Ta2Nb2ZrMoN6 (P-6)
functional: SevenNet-0 (machine-learned potential)
ΔH<sub>f</sub>: -0.86 eV atom⁻¹

InGa<sub>2</sub>B<sub>2</sub>N<sub>5</sub> (I-4m2)
functional: PBE+D3(BJ)
ΔH<sub>f</sub>: -0.30 eV atom⁻¹

Ga<sub>3</sub>AlB<sub>2</sub>N<sub>6</sub> (Cm)
functional: PET-OMAD-S (machine-learned potential)
ΔH<sub>f</sub>: -0.72 eV atom⁻¹

SbTaF<sub>8</sub> (P2/m)
functional: SevenNet-0+D3(BJ) (machine-learned potential)
ΔH<sub>f</sub>: -2.70 eV atom⁻¹